When Pr10Si6O20(CN2)N4 (space group P-1) is calculated with HSE06 (remark: 4f levels left out), the calculated least direct gap is 5.05 eV.
We ran r2SCAN on KThTa2N5 (space group P4/mmm) and found that its volume is 14.2 Å³ per atom.
We ran r2SCAN+U on BaCoO₂ (space group P2₁/c) and found that its energy of formation is -2.07 eV per atom.
We ran PBEsol+DMFT at 600 K, paramagnetic on NiTc₂O₆ (space group P4₂/mnm) (double counting: following, kelvin: 600) and found that its gap of the paramagnet by DMFT is 0.0 eV, its paramagnet's largest lasting local moment along one axis by DMFT is 1.6 μB and its largest instantaneous local moment along one axis by DMFT is 2.10 μB.
We ran r2SCAN on BaBe2(BO3)2 (space group Fddd) and found that its net moment is 0.00 μB per atom.
When Zr₅Pb₂C₃ (space group R3̄m) is calculated with r2SCAN, the shear modulus is 89 GPa and the Young's modulus is 220 GPa.
We ran HSE06 on FeOCl (space group Pca2₁) and found that its calculated band gap is 3.41 eV. Measurements on FeOCl (Pmmn) find a band gap of 1.9 eV.
We ran r2SCAN+rVV10 on Hf₂Zr₃Sn₂Sb₂ (space group Cmcm) and found that its volume is 21.8 Å³ per atom.